compound  space group  system  method  net spin moment of the cell [μB]  largest spin moment on one atom [μB]
GeO5Sc2  C2/c, No. 15  neutral Sc vacancy (site 3 of 3), periodic cell with 48 atoms  r2SCAN+rVV10  3  0.766